the reaction ZrCpCl3* + H* → ZrCl3* + CpH* on Al-terminated D023-ZrAl3(110) was studied in optB88-vdW//rev-vdW-DF2 (remark: the same calculation in rev-vdW-DF2 missed its lab check; only an estimate, as no saddle converged), where its activation energy relative to the separately adsorbed reactants equals 1.86 eV.
The band of the rock of CH3 bonded to N (the 2nd highest in wavenumber of 3 such; one mode per cell) at the reacting site after the step SiMe3(NMe2) → SiMe3* + NMe2* on bare (010) facet of β-phase Ga2O3 (cell area 1.4 nm²) was studied in rev-vdW-DF2 (remark: not checked against measurements; the product may have lower forms), where its per-cell infrared absorption intensity for light polarized normal to the surface equals 0.1 km/mol.
A free-standing [001] NW (diameter 0.84 nm) of Si2 Zr1 (space group Cmcm, orthorhombic) (12 atoms per unit cell, composition Zr4Si8, T = 300 K, transport along the wire axis) was studied in r2SCAN (remark: not checked against measurements; magnetic here, unlike the bulk, perhaps spuriously; another spin state competes), where its G_ball equals 2.14 G₀, its area-specific ballistic conductance G_bal/A equals 0.303 ×10¹⁵ S/m², its ratio of ballistic conductance per cross-sectional area to that of the bulk equals 0.808, its bulk-normalized conductivity (CRTA, same τ as bulk) equals 0.400 and its percentage of ballistic conductance carried by majority-spin electrons equals 74 %.
Al0.75Sc0.25N in the flat-layer P6_3/mmc-type hexagonal structure (planarity imposed), with Mg on 2.08% and Zr on 2.08% of cation sites (zero stress, one Al34Sc12ZrMgN48 special quasirandom structure (SQS)) was studied in r2SCAN+rVV10, where its Zr effective coordination number equals 4.9, its average bond length of Zr equals 2.093 Å, its N effective coordination number equals 4.5 and its average bond length of N equals 2.002 Å.
Within r2SCAN molecular dynamics, the recoil ejection of GeHSiF3 from the surface of H-terminated Si0.5Ge0.5(100)-(2×1) (one H per dimer atom) after addition of 3.3 HF per nm² (single 6.279 eV recoil event, entire GeHSiF3 fragment knocked perpendicularly away from the surface, initially held by 2 Ge–Ge bonds with its Ge atom 3.13 Å lower than the highest atom, lateral cell area 1.22 nm², 0 K) is found to have a largest slab-atom displacement at the moment the ejected GeHSiF3 comes clear of 1.42 Å.
magnesium-doped AlSb (F-43m) with a dopant concentration of 2.7×10²⁰ atoms/cm³ (1.56% of the aluminum replaced) (periodic impurity array (q = 0), undoped r2SCAN+rVV10 latt. params., w/o SOC) was studied in r2SCAN (remark: not checked against measurements), where its hole–dopant scattering potential (rms matrix element × cell volume) for states 0.44 Å⁻¹ apart and 0.16 eV from the band edge equals 47 eV Å³.
Within G0W0@ωB97X-D3(BJ)//ωB97X-D3(BJ), gaseous Zr(MeCp)Me(OMe) (name: methoxo(methyl)(methylcyclopentadienyl)zirconium) (remark: not checked against measurements) is found to have an IE of occupied level 1, numbered from the top with degenerate levels merged of 5.9 eV, an IE of occupied level 2, numbered from the top with degenerate levels merged of 8.6 eV, an IE of occupied level 3, numbered from the top with degenerate levels merged of 9.0 eV, an IE of occupied level 4, numbered from the top with degenerate levels merged of 9.1 eV, an IE of occupied level 5, numbered from the top with degenerate levels merged of 10.6 eV and an IE of occupied level 6, numbered from the top with degenerate levels merged of 12.6 eV.
Within DLPNO-CCSD(T)/CBS//B3LYP-D4 plus ωB97M-V/SMD solvation, the aqueous oxidation of the Ge-H bond of GeH3-H by H2O2 with HF (3 further explicit waters, etchant at 1 mol/L, its parts already together, one-step oxidation) (remark: this method missed its lab check; the change with temperature is unreliable; B3LYP-D4 and ωB97M-V disagree, so the saddle may be misplaced; ωB97M-V's barriers for Ge and SiGe are far above those from measured etch rates) is found to have a log10(k_Eyring/s⁻¹) per bond at 80 °C with 1 mol/L pre-associated etchant of -8.2.